According to r2SCAN, Zr₂AlN MAX phase has a volume of 16.4 Å³/atom.

At the r²SCAN+rVV10 level, orthorhombic Pt₂TeCl₂ (space group Ibam) shows a volume of 24.9 Å³/atom.

At the r2SCAN level, rhombohedral TiVCN (space group R3m) shows a volume of 9.2 Å³/atom.

At the r²SCAN+rVV10 level, tetragonal SiS₄ (space group I4₁/amd) shows a volume of 25.5 Å³/atom.